TiTaSb (001) surface [I4/mmm], 14.3 Å thick layer / vdW-DF-cx / electronic DOS in a window of about ±0.2 eV centered on the Fermi energy 0.771 states/eV per atom
BiIn2Sb3Te9 [Cm], nanosheet, number of layers: 2 / rVV10 / energy of cleavage 0.45 J/m2
Cs2KVCl6 [Fm-3m], Hf atom occupying a vanadium lattice site, 1/4 substitution / vdW-DF-C09 (remark: doubtful: the average over energy may be far from the value at the Fermi level itself, and can even change the other way) / electronic DOS in a window of about ±0.4 eV centered on the Fermi energy 0.310 states/eV per atom
Sr2SnS3 [C2/c] / DFT-r2SCAN / V/N 27.1 Å³/atom
Ti2Rh9Cu [P4/mmm], neutral Rh vacancy (site 4 of 4), 48-atom supercell / DFT-r2SCAN / mean radial displacement of the defect's first coordination shell (positive outward) -0.026 Å / largest displacement of a host atom 0.058 Å
Sr3Bi2 [R-3c], neutral Bi vacancy, supercell of 30 atoms, under bismuth-rich conditions / DFT-r2SCAN / formation energy 3.51 eV
InGa5Te4S2 [Cm] / HSE06+D3(BJ) / formation enthalpy -0.48 eV/atom
Sr2GeO4 [I4/mmm], neutral O vacancy (next to 2 Ge), 35-atom cell, μi = μi(pure element) / DFT-HSE06 / formation energy 4.88 eV
Ti3MnPd4 [P4/mmm], (110) surface, 4.4 Å film / DFT-PBEsol (remark: doubtful) / electronic DOS in a window of about ±0.2 eV centered on the Fermi energy 0.996 states/eV per atom / degree of spin polarisation around EF -24.17 % / maximum local spin moment 1.852 μB
Hg7Se2Te5 [P1], Sb substituting for Te (site 2 of 5), 1 in 10 / r²SCAN+D3(BJ) / computed energy of the lowest unoccupied state relative to the highest occupied state 0.000 eV
Sn3Si5Ge8 [R3m], neutral Ge vacancy (site 8 of 8), 48-atom supercell / DFT-PBEsol (remark: doubtful: it relaxed to a cell whose proportions differ from the given one's by over 8%) / electronic DOS in a window of about ±0.4 eV centered on the Fermi energy 0.155 states/eV per atom
InGa2N2As [Imm2] / r²SCAN+SOC / electronic DOS in a window of about ±0.4 eV centered on the Fermi energy 0.096 states/eV per atom
CdZnSe2 [I-42d], neutral Zn-on-Cd antisite defect, 32-atom cell, μi = μi(pure element) / r²SCAN+D4 / formation energy -0.07 eV
InGa3Al2N6 [Pmm2], C atom occupying a N lattice site (site 2 of 4), 1/12 substitution / DFT-r2SCAN / unit-cell edge length a 3.200 Å / unit cell dimension b 9.720 Å / unit cell dimension c 4.545 Å / ⟨dNN⟩ (dopant site, 4-fold coordination) 2.001 Å / relative change in volume per atom 1.056 %
Ti2Nb5Mo [I4/mmm], Hf substituting for Nb (14-fold site), 1 in 20 / DFT-HSE06 / electronic DOS in a window of about ±0.4 eV centered on the Fermi energy 1.109 states/eV per atom
Cd6S2SeTe3 [Cm], neutral Cu in an interstitial position, 36-atom cell, μi = μi(pure element) / DFT (LDA) (remark: doubtful: it includes the strain energy of another functional's geometry) / formation energy 1.67 eV
Fe2NiB2 [P4/mbm] / DFT-HSE06 / electronic DOS in a window of about ±0.4 eV centered on the Fermi energy 0.246 states/eV per atom / degree of spin polarisation around EF -30.42 % / maximum local spin moment 2.698 μB
PdGaAl (100) surface [I4mm], 10.0 Å thick layer / r²SCAN+D3(BJ)-ATM / surface energy γ 1.29 J/m2
Sc5Cu4Al (110) surface [P4/mmm], 9.1 Å thick layer / DFT-PBEsol / electronic DOS in a window of about ±0.2 eV centered on the Fermi energy 0.924 states/eV per atom
Ni12P5 [P-1], neutral P vacancy (10-fold site), supercell of 34 atoms, under phosphorus-rich conditions / DFT-PBEsol / formation energy 2.64 eV
Al3AsSb2 [P63mc] / DFT-HSE06 / CBM effective mass 0.14 m_e
Ti3Ta2NbRu6 [P4mm], neutral Ta vacancy (next to 8 Ru, 4 Ta and 2 Ti), 24-atom cell, μi = μi(pure element) / DFT-PBEsol / formation energy 1.42 eV
Mg3AuAg2 [P-3m1], neutral Ag vacancy (site 1 of 3), 36-atom cell, μi = μi(pure element) / DFT-HSE06 (remark: doubtful: it includes the strain energy of another functional's geometry) / formation energy 0.39 eV
Zr4N5 (001) surface [C2/m], 20.4 Å thick layer / r²SCAN+rVV10 / WF 3.47 eV